{"compound": "GaPt₃Ru₃", "space_group": "P6₃/m", "method": "r2SCAN", "E_form [eV atom⁻¹]": -0.14}
{"compound": "NiLa₄Sb₅", "space_group": "P4mm", "method": "r2SCAN+rVV10", "V/N [Å3/atom]": 30.3}
{"compound": "NbSc₃N₄", "space_group": "P3m1", "method": "r2SCAN", "mass density [g/cm³]": 5.30, "decomposition energy ΔEd (compound minus competing phases) [meV atom⁻¹]": 52, "cohesive energy of the solid [eV atom⁻¹]": 6.68, "DOS at EF [per eV per atom]": 0.19}
{"compound": "Be2AsN3", "space_group": "Cmc21", "method": "HSE06", "theoretical bandgap [eV]": 5.09}
{"compound": "Li6Cu5AuAs2OCl2", "space_group": "P4/mmm", "system": "no spin", "method": "r2SCAN", "V/N [Å3/atom]": 14.2}
{"compound": "Mo₂V₄O₁₃", "space_group": "P1", "method": "a test of r2SCAN+U's magnetic order (no splitting calculated)", "remark": "not an altermagnet", "mean AM spin splitting at the HSE06 level [eV]": 0.000}
{"compound": "AlZnFe₆C₂", "space_group": "R3̄m", "method": "r2SCAN", "E_form [eV atom⁻¹]": 0.03}
{"compound": "AuTh₄As₃ (100)", "space_group": "Pm3̄m", "method": "r2SCAN+rVV10", "surface energy γ [J/m2]": 1.10}